Simulation summary

[PBE0-D3(BJ)//ωB97X-D3(BJ)] reaction of NbCl5 with CH3OH to form Nb(CH3O)Cl4 and HCl in the gas phase (remark: the same calculation in ωB97M-V missed its lab check on transition metals' reaction enthalpies): reaction enthalpy at 298 K = -34.5 kJ/mol
[rev-vdW-DF2//PBE0-D3(BJ)] the gas-phase reaction Al(hfac)(CH3)2 → Al(hfac)(CH2) + CH4, hfac: hexafluoroacetylacetonate (remark: not checked against measurements; a ground state's spin is unsure): reaction enthalpy at 298 K = 228.9 kJ/mol
[rev-vdW-DF2//PBE0-D3(BJ)] gas-phase reaction PtO2 → PtO + O (remark: not checked against measurements): reaction enthalpy at 298 K = 535.9 kJ/mol
[ωB97M-V//PBE0-D3(BJ)] gas-phase reaction Rh(EtCp)(cod) → Rh(cyclo[C(CH2)CHCHCHCH])(cod) + CH3, cod: 1,5-cyclooctadiene (remark: not checked against measurements): reaction enthalpy at 298 K = 335.1 kJ/mol
[PBE0-D3(BJ)] gas-phase reaction Sc(OiPr)3 → Sc(OH)(OiPr)2 + propene (remark: not checked against measurements): reaction enthalpy at 298 K = 75.2 kJ/mol, reaction entropy at 298 K and 1 bar = 180 J/(mol K)
[CCSD(T)//ωB97X-D3(BJ)] formation of In(SiH2CH3)(CH3)2 from In(CH3)3 and SiH2 via gas-phase insertion: reaction enthalpy at 298 K = -260.3 kJ/mol
[r²SCAN-D4//PBE0-D3(BJ)] gas-phase reaction Ti(C5Me5)(OiPr)3 → Ti(C5Me5)H(OiPr)2 + Me2CO (remark: not checked against measurements): reaction enthalpy at 298 K = 192.1 kJ/mol
[PW6B95-D3(BJ)//ωB97X-D3(BJ)] the gas-phase addition WOF4 + NH3 → W(NH2)(OH)F4 (remark: not checked against measurements): reaction enthalpy at 298 K = 4.5 kJ/mol
[PW6B95-D3(BJ)//ωB97X-D3(BJ)] gas-phase ligand-exchange reaction NbBr5 + AlH(CH3)2 → NbHBr4 + Al(CH3)2Br (remark: not checked against measurements): reaction enthalpy at 298 K = -68.9 kJ/mol
[optB88-vdW//PBE0-D3(BJ)] gas-phase reaction AlH2(Me-amd) → AlH2(CH3NC(CH3)NCH2) + H, Me-amd: N,N'-dimethylacetamidinate (remark: not checked against measurements): reaction enthalpy at 298 K = 349.0 kJ/mol
[PW6B95-D3(BJ)//ωB97X-D3(BJ)] gas-phase abstraction Ni(tmeda)Cl2 + OH → Ni(CH3N(CH3)CH2CHN(CH3)CH3)Cl2 + H2O, tmeda: tetramethylethylenediamine (remark: the same calculation in ωB97M-V missed its lab check on transition metals' reaction enthalpies; spin-contaminated): reaction enthalpy at 298 K = -137.2 kJ/mol
[ωB97M(2)//PBE0-D3(BJ)] the gas-phase reaction Ba(NEt2)2 → Ba(NHEt)(NEt2) + C2H4 (remark: not checked against measurements): reaction enthalpy at 298 K = 82.2 kJ/mol